Task: estimate the SevenNet-l3i5 (machine-learned potential) result for the (010) surface of Mn2TiS4 in C2/m (8.2 Å film).
Answer: surface energy 0.39 J/m²

Q: What does HISS give for the (100) surface of zirconium titanium arsenide (ZrTiAs) in I4/mmm, No. 139 (film thickness 7.5 Å) (remark: doubtful: it includes the strain energy of another functional's geometry)?
A: The surface energy is 2.17 J/m².

Task: estimate the MACE-MPA-0 (machine-learned potential) result for the (110) surface of TiAu2Al in Fm-3m (11.3 Å film).
Answer: surface energy 1.07 J/m²

Task: estimate the DFT-LDA result for the (110) surface of rubidium mercury oxide (Rb4Hg2O) in C2/m, No. 12 (film thickness 8.2 Å) (remark: doubtful: it includes the strain energy of another functional's geometry).
Answer: surface energy 0.21 J/m²

Q: What does optB86b-vdW give for the (110) surface of cobalt zinc germanide (Co2ZnGe) in P4/mmm, No. 123 (film thickness 4.0 Å) (remark: doubtful: it includes the strain energy of another functional's geometry)?
A: The surface energy is 1.64 J/m².

Task: estimate the r2SCAN meta-GGA result for the (010) surface of SrTlO2Br in P21/m, No. 11 (film thickness 8.7 Å).
Answer: surface energy 0.41 J/m²

Q: What does HSE06 hybrid DFT give for the (110) surface of Hf3Zr2C2N3 in I4mm, No. 107 (film thickness 4.6 Å) (remark: doubtful: it includes the strain energy of another functional's geometry)?
A: The surface energy is 1.80 J/m².

Task: estimate the r2SCAN meta-GGA result for the (10-10) surface of ZrCuAl intermetallic in P-62m, No. 189 (film thickness 11.3 Å).
Answer: surface energy 2.18 J/m²

Task: estimate the SOGGA result for the (11-20) surface of cesium scandium sulfide (CsScS2) in P63/mmc, No. 194 (film thickness 3.8 Å) (remark: doubtful: it includes the strain energy of another functional's geometry).
Answer: surface energy 0.30 J/m²

Q: What does r2SCAN meta-GGA give for the (001) surface of strontium iron oxide (Sr2FeO3) in Immm, No. 71 (film thickness 12.4 Å)?
A: The surface energy is 0.72 J/m².

Q: What does r2SCAN meta-GGA give for the (110) surface of ZrAuZn2 intermetallic in F-43m, No. 216 (film thickness 4.5 Å)?
A: The surface energy is 1.24 J/m².

Task: estimate the PET-OMat-S (machine-learned potential) result for the (010) surface of LaCo2Ga5 intermetallic in Immm, No. 71 (film thickness 10.2 Å).
Answer: surface energy 1.03 J/m²

Q: What does r2SCAN+D3(BJ)-ATM give for the (010) surface of FrSeO2F in P21/m, No. 11 (film thickness 9.9 Å)?
A: The surface energy is 0.26 J/m².

Task: estimate the HSE06 hybrid DFT result for the (101) surface of IrAuSn4 intermetallic in P4/mmm, No. 123 (film thickness 7.5 Å) (remark: doubtful: it includes the strain energy of another functional's geometry).
Answer: surface energy 0.54 J/m²

Q: What does DFT-LDA give for the (010) surface of Ca3Ga2Ge4 in C2/m (8.2 Å film) (remark: doubtful: it includes the strain energy of another functional's geometry)?
A: The surface energy is 1.00 J/m².

Q: What does DFT-LDA give for the (001) surface of Zr4CuSe4S4 in F-43m (5.2 Å film) (remark: doubtful: it includes the strain energy of another functional's geometry)?
A: The surface energy is 0.62 J/m².

Task: estimate the BLYP result for the (100) surface of Ti5WZn2 intermetallic in I4/mmm, No. 139 (film thickness 11.3 Å) (remark: doubtful: it includes the strain energy of another functional's geometry).
Answer: surface energy 1.61 J/m²

Q: What does GGA-PBEsol give for the (100) surface of CaZnGa3 in I-4m2 (4.2 Å film)?
A: The surface energy is 0.96 J/m².

Q: What does GGA-PBEsol give for the (11-20) surface of CaAu2Al in R-3m (6.7 Å film)?
A: The surface energy is 0.98 J/m².

Q: What does HSE06 hybrid DFT give for the (001) surface of hafnium rhodium arsenide (HfRhAs) in Pnma, No. 62 (film thickness 11.3 Å) (remark: doubtful: it includes the strain energy of another functional's geometry)?
A: The surface energy is 2.30 J/m².

Q: What does HSE06 hybrid DFT give for the (0001) surface of LaY4 in R-3m (14.4 Å film) (remark: doubtful: it includes the strain energy of another functional's geometry)?
A: The surface energy is 0.94 J/m².

Q: What does HSE06 hybrid DFT give for the (11-20) surface of titanium indium nitride (Ti2In2N) in R-3m, No. 166 (film thickness 10.9 Å) (remark: doubtful: it includes the strain energy of another functional's geometry)?
A: The surface energy is 1.25 J/m².

Task: estimate the MACE-MPA-0 (machine-learned potential) result for the (111) surface of Cs2ThCl6 in Fm-3m (6.2 Å film).
Answer: surface energy 0.05 J/m²

Task: estimate the HSE06 hybrid DFT result for the (10-10) surface of CaPtSn intermetallic in P-62m, No. 189 (film thickness 19.1 Å) (remark: doubtful: it includes the strain energy of another functional's geometry).
Answer: surface energy 0.95 J/m²

Task: estimate the rSCAN result for the (010) surface of Pb3SeTe2 in Pmmn, No. 59 (film thickness 9.5 Å) (remark: doubtful: it includes the strain energy of another functional's geometry).
Answer: surface energy 0.23 J/m²

Task: estimate the DFT-LDA result for the (110) surface of barium selenide (Ba2Se3) in I41md, No. 109 (film thickness 12.8 Å) (remark: doubtful: it includes the strain energy of another functional's geometry).
Answer: surface energy 0.40 J/m²

Q: What does GGA-PBEsol give for the (101) surface of hafnium titanium silicide (Hf2TiSi2) in P4/mbm, No. 127 (film thickness 11.3 Å)?
A: The surface energy is 2.57 J/m².

Q: What does GGA-PBEsol give for the (100) surface of TiCu4 in I4/m (5.8 Å film)?
A: The surface energy is 2.36 J/m².

Q: What does HSE06 hybrid DFT give for the (110) surface of ordered BeSe0.5Te0.5 in I-42d, No. 122 (film thickness 9.5 Å)?
A: The surface energy is 0.47 J/m².

Task: estimate the r2SCAN+SOC result for the (10-10) surface of Nb3W2Mo4 intermetallic in P-3m1, No. 164 (film thickness 15.5 Å) (remark: doubtful: it includes the strain energy of another functional's geometry).
Answer: surface energy 3.24 J/m²

Task: estimate the BEEF-vdW result for the (11-20) surface of MgLa2HfO6 in R-3 (5.7 Å film) (remark: doubtful: it includes the strain energy of another functional's geometry).
Answer: surface energy 1.08 J/m²

Q: What does vdW-DF-cx give for the (110) surface of V3Ir intermetallic in Fm-3m, No. 225 (film thickness 10.5 Å) (remark: doubtful: it includes the strain energy of another functional's geometry)?
A: The surface energy is 3.23 J/m².